First-principles data

With TASK on r²SCAN+rVV10 geometries, we obtain for (001)-oriented polar orthorhombic Hf0.5Zr0.5O2 (space group Pca2_1) between short-circuited oxygen-terminated IrO2(100) electrodes (8 cation planes thick, ordered alloy, rutile IrO2 strained to fit the film, abrupt single-domain model, polarization counted from cubic fluorite, with 1/2 O added and 1/2 H added for each outermost cation at its top interface, polarized toward the top interface) (remark: not checked against measurements; sensitive to spin) a normal component of the electric field within the film (negative if directed against the polarisation) of 0.9 MV/cm.

Calculations on rhombohedral InGaZnO4 (R3m) with Y substituting for 11.1% of the Zn (1.4×10²¹ dopants per cm³) (crystalline, separate Ga and Zn layers, periodic dopants (q = 0), undoped r2SCAN cell, w/o SOC) with HSE06 on r²SCAN geometries (remark: this method missed its lab check) yield a calculated shift in bandgap energy from the undoped to the doped crystal (host-like band edges) of 0.034 eV.